initially bare Si0.5Ge0.5(100), with buckled dimers (p(2×2)), after adsorbing 6.5 HF per nm², removal of one surface atom as SiF3(g), 1.23 nm² cell; rev-vdW-DF2//r²SCAN+rVV10 (remark: not checked against measurements; a rebuilt layer, which a real surface needn't reach; an upper bound; one random arrangement of the alloy); energy required for removal at the least strongly held site found, any ligands being taken from the surface: 2.93 eV
β-Si₃N₄(0001) surface bearing 6.0 OH and 6.0 NH per nm², with 4.0 HF per nm² adsorbed, removal of one surface atom as NH3(g), cell area 1.50 nm²; RPBE//r²SCAN+rVV10 (remark: not checked against measurements; a rebuilt layer, which a real surface needn't reach; an upper bound; the starting surface has a lower form); energy required for removal at the least strongly held site found, any ligands being taken from the surface: 0.14 eV
HBr-adsorbed GaN(10-10) (surface density 3.0 HBr nm⁻², no preadsorbed species), removal of one surface atom as NH3(g), cell area 0.99 nm²; RPBE//r²SCAN+rVV10 (remark: not checked against measurements; an upper bound); energy required for removal at the least strongly held site found, any ligands being taken from the surface: 4.43 eV
bare TaN(100) in the cubic structure following hydrogen adsorption, 15.6 × 10¹⁴ cm⁻² H added, removal of one surface atom as NH3(g), cell area 0.77 nm²; RPBE//r²SCAN+rVV10 (remark: not checked against measurements; a rebuilt layer, which a real surface needn't reach; an upper bound; r2SCAN+rVV10's magnetism here may be an artefact; the slab may be too thin; the starting surface has a lower form); energy required for removal at the least strongly held site found, any ligands being taken from the surface: 4.35 eV
I adsorbed on clean Ru(10-10), coverage 8.7 nm⁻², removal of one surface atom as RuI4(g), cell area 0.92 nm²; rev-vdW-DF2//r²SCAN+rVV10 (remark: not checked against measurements; an upper bound; its electronic state is in doubt; r2SCAN+rVV10's magnetism here may be an artefact); energy required for removal at the least strongly held site found, any ligands being taken from the surface: 7.29 eV
initially bare GaAs(110), after adsorbing 2.2 O per nm², removal of one surface atom as GaO(g), 1.35 nm² cell; r²SCAN+rVV10 (remark: not checked against measurements; a rebuilt layer, which a real surface needn't reach; an upper bound); energy required for removal at the least strongly held site found, any ligands being taken from the surface: 6.30 eV
initially bare monoclinic WO₃ (001) surface after exchanging 3.7 O nm⁻² for 2 Cl apiece, removal of one surface atom as WO2Cl2(g), cell area 1.08 nm²; r²SCAN+rVV10 (remark: not checked against measurements; an upper bound); energy required for removal at the least strongly held site found, any ligands being taken from the surface: 3.94 eV
dimerized Ge(100)-(2×1) surface with one Cl per dimer atom, after 0.8 O/nm² are adsorbed, removal of one surface atom as GeO(g), cell area 1.28 nm²; rev-vdW-DF2//r²SCAN+rVV10 (remark: not checked against measurements; a rebuilt layer, which a real surface needn't reach; an upper bound); energy required for removal at the least strongly held site found, any ligands being taken from the surface: 2.79 eV